Simulation summary

formula	space group	experiment	functional	remark	computed band gap [eV]
Li$_{2}$HgRhF$_{8}$	Cmmm	-	hybrid DFT (HSE06)	-	2.03
CaNi3PtB	P6/mmm	-	DFT (r2SCAN)	-	0.00
Er$_{2}$Ti$_{3}$Si$_{4}$	P4$_{1}$2$_{1}$2	-	DFT (r2SCAN)	4f levels left out	0.00
LiLuIn$_{2}$F$_{6}$	Fm-3m	-	hybrid DFT (HSE06)	-	4.00
C14H10CuN2O8	P-1	-	hybrid DFT (HSE06)	-	3.03
Ba$_{3}$TaO$_{6}$	C2/m	-	hybrid DFT (HSE06)	-	0.37
TeO2	Fdd2	TeO2 (α, P41212): optical gap 3.75 eV	hybrid DFT (HSE06)	-	4.40
C$_{14}$H$_{10}$ClP	P2$_{1}$	-	hybrid DFT (HSE06)	-	4.30
CsZnPS4	P21/m	-	hybrid DFT (HSE06)	-	3.41
potassium hexafluorobismuthate	P42/mcm, no. 132	-	hybrid DFT (HSE06)	-	5.35
lead zirconate titanate 50/50 (Pb$_{2}$ZrTiO$_{6}$)	Cm	-	hybrid DFT (HSE06)	-	3.89
NiPaIrO6	P42nm	-	hybrid DFT (HSE06)	-	1.67
Y$_{3}$BSe$_{2}$	Fddd	-	hybrid DFT (HSE06)	-	0.00
tricalcium uranate (Ca$_{3}$UO$_{6}$)	R-3	-	hybrid DFT (HSE06)	-	4.16
C$_{9}$H$_{6}$CoN$_{8}$O$_{2}$	C2	-	hybrid DFT (HSE06)	-	3.31
WO3	P-421m	WO3 (P21/c): band gap 2.6 eV (n-type)	hybrid DFT (HSE06)	-	3.35
RbKCu$_{4}$P$_{2}$	I-4m2	-	r²SCAN+rVV10	-	0.82
KLiTcBr$_{6}$	P-31c	-	hybrid DFT (HSE06)	-	2.87
Tl$_{2}$CuCo$_{3}$F$_{12}$	P1	-	hybrid DFT (HSE06)	-	1.85
MgTiSiO$_{5}$	Cc	-	hybrid DFT (HSE06)	-	4.73
NbFeAs	F-43m	-	hybrid DFT (HSE06)	-	1.35
Rb$_{2}$PdP$_{2}$	Cmcm	-	hybrid DFT (HSE06)	-	1.77
C$_{16}$H$_{18}$Br$_{2}$N$_{2}$NiO$_{2}$S$_{4}$	P-1	-	hybrid DFT (HSE06)	-	2.94
Cs$_{2}$KUTe$_{4}$	P2/m	-	hybrid DFT (HSE06)	-	0.94